Task: estimate the DFT (r2SCAN) result for P substituting for Ir at the Σ5 (310)[001] symmetric tilt grain boundary in CsCl-type IrAl (substituting on the most open Ir site, one solute atom per 0.85 nm²) (remark: not checked against measurements; the solute relaxes over 1 Å off that site).
Answer: segregation energy from a substitutional site in bulk IrAl (negative if bound) -2.31 eV